DD-PBE0 on HSE06 geometries gives a defect pair of Zn substituting for Al and Be substituting for Al in w-AlN (charge -1, spin 1/2, about Cs symmetry, nucleus: Al with 4 N at 1.87 to 1.90 Å, 1.9 Å from the atom with the most spin, mean of 2 alike) (remark: the isotropic part lacks core polarization) a ²⁷Al isotropic hyperfine coupling constant of -25.4 MHz and a b(²⁷Al) = (A∥ − A_iso)/2 of 0.92 MHz. HSE06 on r2SCAN geometries gives InGaZnO4 (R3m) containing 1.4×10²¹ cm⁻³ of Tl_Zn defects (11.1% of Zn sites) (Ga and Zn ordered into separate layers, periodic impurities in the neutral charge state, lattice vectors from r2SCAN before doping, SOC off) (remark: not checked against measurements) a calculated undoped host band gap of 2.995 eV. LAK with a full core hole on r2SCAN geometries predicts that an O atom (neighbours Ga at 1.85 Å (which has 5 O), Ga at 1.94 Å (5 O), In at 2.14 Å (6 O)) in a-InGaO (In:Ga = 1:2) (quenched structure 3, no defects, broadening of 1 eV, energy axis shifted so the ZnO peak matches experiment) (remark: such values missed their lab check; a learned potential made the glass) has an E_onset (O K-edge, σ = 0.25 Mb) of 531.96 eV, a center of mass of the O K-edge XAS spectrum between 528 and 548 eV of 538.88 eV, an O K-edge XANES peak energy (peak 1 of 3) of 533.6 eV, a photon energy of O K-edge absorption peak 2 of 3 of 539.5 eV and a position of the 3rd of 3 oxygen K-edge X-ray absorption peaks of 543.6 eV. rev-vdW-DF2 predicts that a bilayer of GaSe-type Ga2SSe (S-Ga-Ga-Se from the bottom) on PtSe2 sliding from AbC AbbA to AbC BccB stacking (stacking sequence read from the bottom up, capital letters denote anions, lattice-matched by strain) (remark: not checked against measurements) has a cell parameter a of 3.702 Å, a change in the electrostatic potential discontinuity, top-side minus bottom-side vacuum of -79.9 mV and a half the magnitude of the change in 2D out-of-plane polarization on switching of 0.354 pC/m. DD-r2SCAN gives Ge substituting for La in hexagonal La2O3 (spin state with total moment 0 μB for defect charge +1 and 1 μB for defect charge 0) (remark: one charge is never the lowest (negative U); the host also self-traps holes; from an extrapolated curve; such barriers missed their lab check, and real ones can be far lower) a non-radiative hole-capture barrier by Marcus theory, starting from charge state 0 of 0.93 eV. HSE06 gives O interstitial close to the Si(001)/Si4O5N2 interface (a-Si4O5N2, 2.7 Å from interface 1, bonding 1 N + 1 Si (charge 0) / 2 Si (charge -2)) (remark: one site in one model; not converged with the cell's size; this method missed its lab check; includes rebonding) a configuration coordinate displacement ΔQ for the 0/-1 transition of 6.2 amu^½ Å. ωB97M-V/SMD//B3LYP-D4 gives the breaking of the zinc–oxygen bond by aqueous HF2⁻ in the Zn(OH)(H2O)2–OIn(OH)2(H2O) cluster model of indium, gallium, zinc or tin oxide (for example IGZO or ITO) (1 M etchant, 3 extra explicit solvent waters, competing path to the lowest found, bond from metal to incoming group forms first) (remark: this method missed its lab check; the metal has fewer neighbors than in many solids, so may react far more easily than its film; the metal may hold too few waters; ωB97M-V's barriers on metals are below measured ones; forms with a further bridge, which can be much lower, were left out) a Gibbs energy of activation at 25 °C taken as the largest increase from the reactants or any preceding minimum of 35.5 kJ/mol. r2SCAN predicts that S on As's site with added H near the interface of Al2O3 on As-terminated In0.5Ga0.5As(001) (4.0 Å deep in In0.5Ga0.5As, interface 1, top As-terminated In0.5Ga0.5As(001)/Al2O3 interface) (remark: one site in one model; one charge is only metastable; its depth differs with its charge; the same calculation in HSE06 missed its lab check) has a thermodynamic charge transition level ε(+2/+1) referenced to the In0.5Ga0.5As valence band maximum of 0.47 eV and a thermodynamic charge transition level ε(+2/0) referenced to the In0.5Ga0.5As valence band maximum of -0.05 eV. transition-state theory on RPBE with PBEsol's prefactor gives an isolated Mg adatom on Rh(110) (remark: the same calculation in r2SCAN+rVV10 missed its lab check on barriers) a hopping rate per path in the second easiest direction at 25 °C of 4.9e-06 s⁻¹, a hopping rate per path in the second easiest direction at 100 °C of 0.020 s⁻¹, a hopping rate per path in the second easiest direction at 250 °C of 260 s⁻¹ and a hopping rate per path in the second easiest direction at 400 °C of 50000 s⁻¹. r2SCAN ΔSCF predicts that Si on Y's site next to interstitial H in cubic Y2O3 (space group Ia-3) (charge 0, on the Y site with 6 O at 2.28 Å, atom: Si with 1 H at 1.45 Å and 3 O at 1.68 Å, part of the defect) (remark: such values missed their lab check; the frozen core may make Si's shifts 10 to 20% too large) has a Si 2p XPS chemical shift vs. Si on the Y site (q = +1) of -0.80 eV, an initial-state Si 2p binding-energy shift with respect to the Si_Y defect with charge +1 of -0.74 eV and a final-state contribution to the Si 2p core-level shift relative to Si on the Y site in charge state +1 of -0.06 eV. r2SCAN+rVV10 gives a shorted capacitor of tetragonal (P4mm) KNbO3 (001) between Fe(001) electrodes (17 cation planes thick, ending in KO, bcc Fe strained to fit the film, abrupt single-domain model, planes counted from the interface that the polarization points away from) (remark: not checked against measurements) a cation–anion polar displacement along the film normal in cation plane 1 of 0.31 Å, a cation–anion polar displacement along the film normal in cation plane 2 of 0.06 Å, a cation–anion polar displacement along the film normal in cation plane 3 of 0.08 Å, a cation–anion polar displacement along the film normal in cation plane 4 of 0.09 Å, a cation–anion polar displacement along the film normal in cation plane 5 of 0.06 Å and a cation–anion polar displacement along the film normal in cation plane 6 of 0.10 Å. r2SCAN+rVV10 gives the reaction Si-H* + Cu(hfac)(vtms) → Si-Cu(vtms)* + Hhfac (ligand exchange on a hydrogen-ended surface; vtms = vinyltrimethylsilane) on H/Si(100)-(2×1) with one H at each end of every dimer (simulation cell of area 1.18 nm²) (remark: crowded by its periodic images) a ZPE correction to the activation energy relative to the adsorbed state of -0.09 eV and a ZPE correction to the TS energy (relative to separated reactants) of -0.10 eV. r2SCAN ΔSCF on r2SCAN+rVV10 geometries gives an O atom (in C2CoNO3; bonded to C; one of 2 alike) of the adsorbed product of the step Co(CO)3(NO) → Co(CO)2(NO)* + CO on hydroxylated monoclinic HfO2(-111), with 2.3 terminal OH and 2.3 bridging OH per nm² (coverage 0.76 per nm²) (remark: its lab check passed, but had no case like this; the product may have lower forms; less sure, as electrons probably drifted into a level that the hole pulls down) an EB(O 1s) (adsorbate-free surface E_vac = 0, calibrated to one experimental line) of 538.25 eV, an O 1s binding energy shift relative to the substrate peak of 3.05 eV and a ΔBE_final(O 1s) vs. substrate peak of 0.83 eV. rev-vdW-DF2 predicts that the reaction SiHI2* → SiI2* + H* on Mo/Si-terminated tetragonal MoSi2(110) (remark: this method missed its lab check) has an activation barrier relative to the adsorbed reactant of 0.86 eV. transition-state theory on rev-vdW-DF2//r2SCAN+rVV10 predicts that the reaction Ga-O-H* + LaCp3 → Ga-O-La(C5H5)2* + CpH (next cycle's ligand exchange; following O-H* + GaMe3 → O-GaMe2* + CH4 and then O-GaMe2* + H2O → O-GaMe(OH)* + CH4 and then O-GaMe(OH)* + H2O → O-Ga(OH)2* + CH4; the grafted Ga is bonded to one O and one OH of the surface) on α-cristobalite SiO2(101) surface with 4.9 single silanol groups/nm² (simulation cell of area 1.63 nm²) (remark: r2SCAN+rVV10 missed its lab check on barriers; the products lie above the transition state; the reference surface relaxed to a lower form; the starting fragment isn't quite the equation's) has a log_10 k(100 °C) for barrier crossing by the adsorbed reactant (k in s⁻¹) of 8.6, a log_10 k(200 °C) for barrier crossing by the adsorbed reactant (k in s⁻¹) of 9.5, a log_10 k(300 °C) for barrier crossing by the adsorbed reactant (k in s⁻¹) of 10.0 and a log_10 k(400 °C) for barrier crossing by the adsorbed reactant (k in s⁻¹) of 10.4. r2SCAN+rVV10 gives an O vacancy near the interface of SiO2 on Si0.75Ge0.25(001) strained to Si (0.9 Å into the Si0.75Ge0.25 from interface 1, total charge 0, reaction: among the atoms of Si-Si + NH3, a step that breaks N-H and forms Si-H) (remark: one path at one site in one model; not checked against measurements) an energy of reaction (final minus initial state) of -0.38 eV.